According to HISS, neutral Vac_{Se} (site 3 of 8) in TiSn2PtSe8 in P1, #1 (supercell of 24 atoms) has a mean density of states in a window of roughly ±0.4 eV centred on E_F of 0.088 states/eV per atom.
According to DFT (PBEsol), Ca3Ni7Si2 in R-3m, #166 has a lowest zone-center optical phonon frequency (negative if imaginary) of 118.6 cm^-1.
According to DFT (LDA), YCu3Ga2 in Cmmm has a mean density of states in a window of roughly ±0.4 eV centred on E_F of 0.371 states/eV per atom.
According to hybrid DFT (HSE06), V5Cr4Zn (1 1 0) in P4/mmm, #123 (6.2 Å thick film) has a calculated band gap E_g of 0.0 eV.
At the hybrid DFT (HSE06) level, LaCo4B4 (0 0 1) in P42/n, #86 (5.6 Å thick film) (remark: doubtful: it includes the strain energy of another functional's geometry) shows a specific surface energy of 2.7 J/m2.
According to hybrid DFT (HSE06), neutral Vac_{Ti} in TiNb5C3 in R3, #146 (supercell of 36 atoms) has a mean density of states in a window of roughly ±0.4 eV centred on E_F of 0.431 states/eV per atom.
At the PBEsol+DMFT level, Ru2Ni in Cmcm shows a largest long-lived d-shell local moment in the paramagnetic state of 0.150 μB, a maximum instantaneous local moment of a d shell of 1.581 μB and a mass enhancement factor of 1.326.
According to DFT (LDA), neutral Ca_{i} in CaSb in P-62m, #189 (supercell of 36 atoms) has a calculated HOMO-LUMO gap of 0.000 eV.